{"compound": "C22H12O4", "space_group": "P-1", "method": "PBEsol+D3(BJ)", "remark": "doubtful: it includes the strain energy of another functional's geometry", "formation energy per atom [eV atom⁻¹]": -0.09}
{"compound": "SnMg2Te4", "space_group": "I-42m", "method": "HSE06 hybrid DFT", "formation energy per atom [eV atom⁻¹]": -0.64}
{"compound": "TlCs3F6", "space_group": "I4/mmm", "method": "SevenNet-l3i5+D3(BJ) (machine-learned potential)", "formation energy per atom [eV atom⁻¹]": -2.49}
{"compound": "In8P3Sb5", "space_group": "P3m1", "method": "PET-OMAD-S (machine-learned potential)", "formation energy per atom [eV atom⁻¹]": -0.07}
{"compound": "Ti6PdPt", "space_group": "Pm-3", "method": "r2SCAN meta-GGA", "formation energy per atom [eV atom⁻¹]": -0.52}
{"compound": "V2Lu", "space_group": "P6/mmm", "method": "r2SCAN meta-GGA", "formation energy per atom [eV atom⁻¹]": 0.41}
{"compound": "Rh4AgPt3", "space_group": "P2/m", "method": "PET-OMat-S (machine-learned potential)", "formation energy per atom [eV atom⁻¹]": 0.03}
{"compound": "CsHgSbCl6", "space_group": "P312", "method": "PET-OMat-S (machine-learned potential)", "formation energy per atom [eV atom⁻¹]": -1.23}
{"compound": "NiAu2Sn4", "space_group": "R-3m", "method": "HSE06 hybrid DFT", "remark": "doubtful: it includes the strain energy of another functional's geometry", "formation energy per atom [eV atom⁻¹]": -0.11}
{"compound": "ZnAg2SiS2Te2", "space_group": "Cm", "method": "DFT (PBEsol)", "formation energy per atom [eV atom⁻¹]": -0.26}
{"compound": "PdLa4PS2", "space_group": "P2/m", "method": "DFT (PBEsol)", "formation energy per atom [eV atom⁻¹]": -1.64}
{"compound": "Pb2CoFe4", "space_group": "R-3m", "method": "DFT (PBEsol)", "formation energy per atom [eV atom⁻¹]": 0.36}
{"compound": "TiWPt2Si4", "space_group": "P2/m", "method": "r2SCAN meta-GGA", "formation energy per atom [eV atom⁻¹]": -0.41}
{"compound": "Fe6AlSn", "space_group": "P4/mmm", "method": "DFT (PBEsol)", "formation energy per atom [eV atom⁻¹]": -0.07}
{"compound": "Bi4Te3", "space_group": "R-3m", "method": "r²SCAN+D3(BJ)", "formation energy per atom [eV atom⁻¹]": -0.19}
{"compound": "HfC12", "space_group": "Fm-3m", "method": "RPA@r²SCAN", "formation energy per atom [eV atom⁻¹]": 2.35}
{"compound": "Al3Cu2IrSc3", "space_group": "P-62m", "method": "vdW-DF", "remark": "doubtful: it includes the strain energy of another functional's geometry", "formation energy per atom [eV atom⁻¹]": -0.63}
{"compound": "Ge2SnSe2Te2", "space_group": "C2/m", "method": "vdW-DF-cx", "formation energy per atom [eV atom⁻¹]": -0.10}
{"compound": "Zr2WVC4", "space_group": "R-3m", "method": "PET-MAD-S 1.6 (machine-learned potential)", "formation energy per atom [eV atom⁻¹]": -0.63}
{"compound": "SnCdPbS3", "space_group": "P3m1", "method": "r2SCAN meta-GGA", "formation energy per atom [eV atom⁻¹]": -0.59}
{"compound": "Ni5RhWTa", "space_group": "Amm2", "method": "DFT (PBEsol)", "formation energy per atom [eV atom⁻¹]": -0.27}
{"compound": "SnPb3MgTe5", "space_group": "R3m", "system": "R3m site ordering, fraction of unlike pairs = 21%", "method": "MACE-MPA-0 (machine-learned potential)", "formation energy per atom [eV atom⁻¹]": -0.48}
{"compound": "CrNaTe2", "space_group": "R-3m", "method": "r2SCAN meta-GGA", "formation energy per atom [eV atom⁻¹]": -0.55}
{"compound": "LuSbO3", "space_group": "R3m", "method": "PBEsol+D3(BJ)", "formation energy per atom [eV atom⁻¹]": -2.49}
{"compound": "VW3Se3Te5", "space_group": "P3m1", "method": "r²SCAN+rVV10", "formation energy per atom [eV atom⁻¹]": -0.32}
{"compound": "Ir2FeCd", "space_group": "Fm-3m", "method": "HSE06 hybrid DFT", "remark": "doubtful: it includes the strain energy of another functional's geometry", "formation energy per atom [eV atom⁻¹]": -0.01}
{"compound": "TaNaI6", "space_group": "C2/m", "method": "PET-OMat-S+D3(BJ) (machine-learned potential)", "formation energy per atom [eV atom⁻¹]": -0.92}
{"compound": "MgCoHf2", "space_group": "F-43m", "method": "DFT-LDA", "remark": "doubtful: it includes the strain energy of another functional's geometry", "formation energy per atom [eV atom⁻¹]": 0.29}
{"compound": "NdGdO2", "space_group": "R-3m", "method": "DFT (PBEsol)", "formation energy per atom [eV atom⁻¹]": -3.03}
{"compound": "alpha-Sn4Ir", "method": "BEEF-vdW", "formation energy per atom [eV atom⁻¹]": -0.16}
{"compound": "Ge6Si5C5", "space_group": "Cm", "method": "DFT (PBEsol)", "formation energy per atom [eV atom⁻¹]": 0.47}
{"compound": "ordered GeS0.25Se0.75", "space_group": "P4/mmm", "method": "DFT (PBEsol)", "formation energy per atom [eV atom⁻¹]": -0.24}